DFT results

r2SCAN + T-matrix and Boltzmann transport run on β-Si3N4 in P63/m, Ca on Si's site, charge -2, no free-carrier scattering, averaged over directions (remark: this method missed its lab check on dopants that give free carriers; the defect's scattering is probably a little low; this method makes the pure crystal's conductivity far too high) finished: lattice thermal conductivity at 300 K (1e17 defects/cm³) = 204 W/(m K), lattice thermal conductivity at 300 K (1e18 defects/cm³) = 193 W/(m K), lattice thermal conductivity at 300 K (1e19 defects/cm³) = 137 W/(m K), lattice thermal conductivity at 300 K (1e20 defects/cm³) = 55.1 W/(m K)
HSE06 (partly with r2SCAN force constants) + T-matrix and Boltzmann transport run on monoclinic ZrO2, F_O defect, O_3c site, defect charge +1, N_def = 1×10²⁰ cm⁻³, scattering by carriers omitted, directional average (remark: the same calculation in r2SCAN missed its lab check on dopants that give free carriers; the host's anharmonic force constants fit less well than usual) finished: lattice thermal conductivity at 300 K (with only the defect's mass change) = 11.1 W/(m K)
HSE06 (partly with r2SCAN force constants) + T-matrix and Boltzmann transport run on diamond (C), I_C defect, q = +1, no scattering by free electrons or holes (remark: the same calculation in r2SCAN missed its lab check on dopants that give free carriers; from a small supercell, whose images affect the defect strongly; the force constants are rough) finished: lattice thermal conductivity at 300 K (1e17 defects/cm³) = 2560 W/(m K), lattice thermal conductivity at 300 K (1e18 defects/cm³) = 2270 W/(m K), lattice thermal conductivity at 300 K (1e19 defects/cm³) = 1320 W/(m K), lattice thermal conductivity at 300 K (1e20 defects/cm³) = 374 W/(m K)
PBEsol (partly with r2SCAN force constants) + T-matrix and Boltzmann transport run on InP, Hf_In defect, q = +1, n_def = 1 × 10²⁰ cm⁻³, no scattering by free carriers (remark: the same calculation in r2SCAN missed its lab check on dopants that give free carriers; the defect's scattering is probably a little low) finished: lattice thermal conductivity at 300 K (free paths limited by boundaries to 20 nm) = 3.73 W/(m K), lattice thermal conductivity at 300 K (free paths limited by boundaries to 100 nm) = 8.01 W/(m K), lattice thermal conductivity at 300 K (free paths limited by boundaries to 1000 nm) = 14.9 W/(m K)
PBEsol (partly with r2SCAN force constants) + T-matrix and Boltzmann transport run on zincblende BAs, Hf_B defect, defect charge +1, Hf in a relaxed off-site position, scattering by free carriers excluded, 1e20 defects per cm³ (remark: the same calculation in r2SCAN missed its lab check on dopants that give free carriers; from a small supercell, whose images affect the defect strongly) finished: lattice thermal conductivity at 300 K (free paths limited by boundaries to 20 nm) = 14.5 W/(m K), lattice thermal conductivity at 300 K (free paths limited by boundaries to 100 nm) = 28.9 W/(m K), lattice thermal conductivity at 300 K (free paths limited by boundaries to 1000 nm) = 42.9 W/(m K)
HSE06 (partly with r2SCAN force constants) + T-matrix and Boltzmann transport run on GaP, Ti_Ga defect, q = +1, no scattering by free electrons or holes (remark: the same calculation in r2SCAN missed its lab check on dopants that give free carriers; the defect's scattering is probably a little low; from a small supercell, whose images affect the defect strongly) finished: lattice thermal conductivity at 300 K (1e17 defects/cm³) = 114 W/(m K), lattice thermal conductivity at 300 K (1e18 defects/cm³) = 112 W/(m K), lattice thermal conductivity at 300 K (1e19 defects/cm³) = 96.2 W/(m K), lattice thermal conductivity at 300 K (1e20 defects/cm³) = 52.2 W/(m K), lattice thermal conductivity at 300 K (1e21 defects/cm³) = 20.4 W/(m K)
PBEsol (partly with r2SCAN force constants) + T-matrix and Boltzmann transport run on 4H-SiC in P63mc, #186, Be_C defect, 4H, C(k) site, q = -2, defect concentration 1×10²⁰ cm⁻³, free-carrier scattering neglected, directionally averaged (remark: the same calculation in r2SCAN missed its lab check on dopants that give free carriers; the defect's scattering is probably a little low; the change in the bonds probably reaches beyond the atoms calculated) finished: lattice thermal conductivity at 300 K (with only the defect's force-constant change) = 246 W/(m K)
HSE06 (partly with r2SCAN force constants) + T-matrix and Boltzmann transport run on wurtzite AlN in P63mc, O on N's site, charge +1, no free-carrier scattering, 1e20 defects/cm³, averaged over directions (remark: the same calculation in r2SCAN missed its lab check on dopants that give free carriers; the defect's scattering is probably a little low) finished: lattice thermal conductivity at 300 K (with only the defect's force-constant change) = 296 W/(m K)
r2SCAN + T-matrix and Boltzmann transport run on bixbyite In2O3 in Ia-3, #206, Mg_In defect, indium site of C2 point symmetry, charge q = -1, scattering from mobile carriers omitted, [defect] = 1 × 10²⁶ m⁻³ (remark: this method missed its lab check on dopants that give free carriers) finished: lattice thermal conductivity at 300 K (with only the defect's mass change) = 12.9 W/(m K)
PBEsol (partly with r2SCAN force constants) + T-matrix and Boltzmann transport run on ZnInGaO4 in R3m, Er on Zn's site, ordered model, charge +1, no free-carrier scattering, averaged over directions (remark: the same calculation in r2SCAN missed its lab check on dopants that give free carriers; the defect's scattering is probably a little low; the real, disordered material conducts heat much less well) finished: lattice thermal conductivity at 300 K (1e17 defects/cm³) = 23.2 W/(m K), lattice thermal conductivity at 300 K (1e18 defects/cm³) = 23.1 W/(m K), lattice thermal conductivity at 300 K (1e19 defects/cm³) = 21.9 W/(m K), lattice thermal conductivity at 300 K (1e20 defects/cm³) = 17.3 W/(m K), lattice thermal conductivity at 300 K (1e21 defects/cm³) = 9.69 W/(m K)
r2SCAN + T-matrix and Boltzmann transport run on α-Al2O3 in R-3c, #167, O vacancy, defects of charge +2 at 1×10²⁰ cm⁻³, no scattering by free electrons or holes, mean over crystal directions (remark: this method missed its lab check on dopants that give free carriers; the defect's scattering is probably a little low; a lower structure may have been missed; this charge state may not be the stable one) finished: lattice thermal conductivity at 300 K (free paths limited by boundaries to 20 nm) = 11.3 W/(m K), lattice thermal conductivity at 300 K (free paths limited by boundaries to 100 nm) = 18.4 W/(m K), lattice thermal conductivity at 300 K (free paths limited by boundaries to 1000 nm) = 27.3 W/(m K)
HSE06 (partly with r2SCAN force constants) + T-matrix and Boltzmann transport run on wurtzite BeO in P63mc, Ge on Be's site, charge +2, no free-carrier scattering, 1e20 defects/cm³, averaged over directions (remark: the same calculation in r2SCAN missed its lab check on dopants that give free carriers; the defect's scattering is probably a little low) finished: lattice thermal conductivity at 300 K (free paths limited by boundaries to 20 nm) = 42.8 W/(m K), lattice thermal conductivity at 300 K (free paths limited by boundaries to 100 nm) = 86.7 W/(m K), lattice thermal conductivity at 300 K (free paths limited by boundaries to 1000 nm) = 127 W/(m K)
r2SCAN + T-matrix and Boltzmann transport run on zincblende Ge0.5Si0.5 in F-43m, #216, Bi_Si defect, ordered cell, defect charge +1, defect density 1e20 cm⁻³, scattering by free carriers not included (remark: this method missed its lab check on dopants that give free carriers; the real, disordered material conducts heat much less well) finished: lattice thermal conductivity at 300 K (free paths limited by boundaries to 20 nm) = 8.01 W/(m K), lattice thermal conductivity at 300 K (free paths limited by boundaries to 100 nm) = 16.2 W/(m K), lattice thermal conductivity at 300 K (free paths limited by boundaries to 1000 nm) = 25.1 W/(m K)
HSE06 (partly with r2SCAN force constants) + T-matrix and Boltzmann transport run on AlAs, H_As defect, neutral, H relaxed off-center, resembling a vacancy-interstitial pair (remark: the same calculation in r2SCAN missed its lab check) finished: lattice thermal conductivity at 300 K (1e17 defects/cm³) = 99.5 W/(m K), lattice thermal conductivity at 300 K (1e18 defects/cm³) = 94.8 W/(m K), lattice thermal conductivity at 300 K (1e19 defects/cm³) = 68.6 W/(m K), lattice thermal conductivity at 300 K (1e20 defects/cm³) = 27.8 W/(m K), lattice thermal conductivity at 300 K (1e21 defects/cm³) = 9.08 W/(m K)
HSE06 (partly with r2SCAN force constants) + T-matrix and Boltzmann transport run on GaAs, Li_i defect, q = +1, n_def = 1 × 10²⁰ cm⁻³, no scattering by free carriers (remark: the same calculation in r2SCAN missed its lab check on dopants that give free carriers; the defect's scattering is probably a little low) finished: lattice thermal conductivity at 300 K (free paths limited by boundaries to 20 nm) = 6.35 W/(m K), lattice thermal conductivity at 300 K (free paths limited by boundaries to 100 nm) = 14.0 W/(m K), lattice thermal conductivity at 300 K (free paths limited by boundaries to 1000 nm) = 27.1 W/(m K)
PBEsol (partly with r2SCAN force constants) + T-matrix and Boltzmann transport run on ZnO, Zr_Zn defect, q = +2, n_def = 1 × 10²⁰ cm⁻³, no scattering by free carriers (remark: the same calculation in r2SCAN missed its lab check on dopants that give free carriers; the defect's scattering is probably a little low; the change in the bonds probably reaches beyond the atoms calculated) finished: lattice thermal conductivity at 300 K (perpendicular to c) = 30.4 W/(m K), lattice thermal conductivity at 300 K (along c) = 27.8 W/(m K)
r2SCAN + T-matrix and Boltzmann transport run on GaN, Zn_Ga defect, defects of charge -1 at 1×10²⁰ cm⁻³, no scattering by free electrons or holes, mean over crystal directions (remark: this method missed its lab check on dopants that give free carriers) finished: lattice thermal conductivity at 300 K (with only the defect's mass change) = 238 W/(m K)
PBEsol (partly with r2SCAN force constants) + T-matrix and Boltzmann transport run on α-Ga2O3 in R-3c, vacancy on O's site, neutral, 1e20 defects/cm³ (remark: the same calculation in r2SCAN missed its lab check; may not be converged in the phonon mesh; the change in the bonds probably reaches beyond the atoms calculated; a lower structure may have been missed; this charge state may not be the stable one) finished: lattice thermal conductivity at 300 K (perpendicular to c) = 13.2 W/(m K), lattice thermal conductivity at 300 K (along c) = 14.0 W/(m K)
r2SCAN + T-matrix and Boltzmann transport run on AlSb in F-43m, O on Sb's site, charge -1, O relaxed off the site, no free-carrier scattering, 1e20 defects/cm³ (remark: this method missed its lab check on dopants that give free carriers) finished: lattice thermal conductivity at 300 K (with only the defect's mass change) = 32.3 W/(m K)
HSE06 (partly with r2SCAN force constants) + T-matrix and Boltzmann transport run on Ge, Au_i defect, q = +1, no scattering by free electrons or holes (remark: the same calculation in r2SCAN missed its lab check on dopants that give free carriers; rough, as it's largely extrapolated to long waves; rough, as an atom is too loosely held to be harmonic) finished: lattice thermal conductivity at 300 K (1e21 defects/cm³) = 9.43 W/(m K)
r2SCAN + T-matrix and Boltzmann transport run on zinc-blende BP in F-43m, O on P's site, charge +1, no free-carrier scattering (remark: this method missed its lab check on dopants that give free carriers) finished: lattice thermal conductivity at 300 K (1e17 defects/cm³) = 472 W/(m K), lattice thermal conductivity at 300 K (1e18 defects/cm³) = 464 W/(m K), lattice thermal conductivity at 300 K (1e19 defects/cm³) = 401 W/(m K), lattice thermal conductivity at 300 K (1e20 defects/cm³) = 212 W/(m K), lattice thermal conductivity at 300 K (1e21 defects/cm³) = 72.7 W/(m K)
PBEsol (partly with r2SCAN force constants) + T-matrix and Boltzmann transport run on zinc-blende InAs in F-43m, P on In's site, charge +2, no free-carrier scattering (remark: the same calculation in r2SCAN missed its lab check on dopants that give free carriers; the defect's scattering is probably a little low; the host's gap nearly or wholly closes in this functional) finished: lattice thermal conductivity at 300 K (1e17 defects/cm³) = 20.8 W/(m K), lattice thermal conductivity at 300 K (1e18 defects/cm³) = 20.6 W/(m K), lattice thermal conductivity at 300 K (1e19 defects/cm³) = 19.3 W/(m K), lattice thermal conductivity at 300 K (1e20 defects/cm³) = 14.1 W/(m K), lattice thermal conductivity at 300 K (1e21 defects/cm³) = 7.39 W/(m K)
HSE06 (partly with r2SCAN force constants) + T-matrix and Boltzmann transport run on zincblende AlP, Sb_Al defect, with 1 × 10²⁰ cm⁻³ of charge-neutral defects (remark: the same calculation in r2SCAN missed its lab check; from a small supercell, whose images affect the defect strongly; rough, as an atom is too loosely held to be harmonic; the force constants are rough) finished: lattice thermal conductivity at 300 K (with only the defect's mass change) = 46.2 W/(m K), lattice thermal conductivity at 300 K (with only the defect's force-constant change) = 36.0 W/(m K)
r2SCAN + T-matrix and Boltzmann transport run on tetragonal rutile SnO2, Mg_Sn defect, defects of charge -2 at 1×10²⁰ cm⁻³, no scattering by free electrons or holes, mean over crystal directions (remark: this method missed its lab check on dopants that give free carriers) finished: lattice thermal conductivity at 300 K (with only the defect's mass change) = 40.5 W/(m K)
PBEsol (partly with r2SCAN force constants) + T-matrix and Boltzmann transport run on baddeleyite-type HfO2, Mo_Hf defect, defects of charge +2 at 1×10²⁰ cm⁻³, no scattering by free electrons or holes, mean over crystal directions (remark: the same calculation in r2SCAN missed its lab check on dopants that give free carriers; the defect's scattering is probably a little low; the host's anharmonic force constants fit less well than usual) finished: lattice thermal conductivity at 300 K (with only the defect's force-constant change) = 11.8 W/(m K)